r2SCAN+U gives Ge1 Mn1 O4 (Pmn21, no. 31) an E_form of -1.88 eV/atom.

r2SCAN+rVV10 predicts that Ag1 Bi1 Cu1 (P-1, no. 2) (no spin) has an E_form of 0.04 eV/atom.

r²SCAN predicts that La3Y2Si5 (C2/m) has an E_form of -0.84 eV/atom.

r²SCAN predicts that Y2Ge3N4 (P-3m1) has an E_form of -0.43 eV/atom.

r²SCAN gives Li1 P1 S1 Sn1 (Pca21, no. 29) an E_form of -0.67 eV/atom.

r²SCAN gives Au2 Ba1 Pt3 Sr3 (Cmcm, no. 63) an E_form of -0.82 eV/atom.

HSE06+D3 predicts that Hg1 I6 W1 (P-1, no. 2) has an E_form of -0.11 eV/atom.

r²SCAN predicts that HfTa2Sn3 (Fmmm) has an E_form of -0.14 eV/atom.